According to r2SCAN+rVV10, Mo single atom + 2 V_S2 (adjacent columns) in free-standing 1H-MoS2 monolayer (remark: not checked against measurements; a trap on the path costs more to leave; leaving the opening costs more) has a through-sheet diffusion barrier from where the atom lands of 1.46 eV.

At the r2SCAN-D4//ωB97X-D3(BJ) (ωB97X-V for some structures) level, the reactant complex of the gas-phase ligand exchange MoO2(acac)2 + Al(CH3)2Cl → MoO2(acac)Cl + Al(acac)(CH3)2 (singlet; acac: acetylacetonate) (remark: not checked against measurements) shows a ΔH(298 K) relative to separated reactants of -138.0 kJ/mol.